copper (Fm-3m, No. 225), interstitial C paired with Si substituting for Cu, separated by 3.29 Å, 3 host atoms adjacent to both, 6 Cu around C, 108-site supercell | r²SCAN | change in the relaxation volume on pairing: 0.1 Å³ | largest displacement of a host atom: 0.15 Å | Bader charge of Si: 0.11 e | shortest Si-Cu distance: 2.47 Å | displacement of Si off the lattice site: 0.10 Å | Bader charge of C: -0.94 e
aluminum (Fm-3m, No. 225), Ti on one Al site paired with S displaced from the center of a second, vacant Al site, 108-site supercell, pair separation 2.42 Å, lattice-site separation 2.82 Å, 4 common host neighbors, S coordinated by 5 Al | r²SCAN | change in the relaxation volume on pairing: -2.7 Å³ | largest displacement of a host atom: 0.05 Å | Bader charge of Ti: 0.99 e | shortest Ti-Al distance: 2.78 Å | displacement of Ti off the lattice site: 0.03 Å | Bader charge of S: -1.62 e